DFT results

trigonal SrRuTeO6 (No. 149) / r2SCAN and HSE06 (remark: signs depend on the cell's orientation) / piezoelectric stress constant (e14): -0.01 C/m² / piezoelectric stress constant (e22): -0.12 C/m²
CaZr2TeO8 (Cmmm) / r²SCAN / Ca phonon band center: 252 cm^-1 / Zr phonon band center: 217 cm^-1 / Te phonon band center: 260 cm^-1 / O phonon band center: 440 cm^-1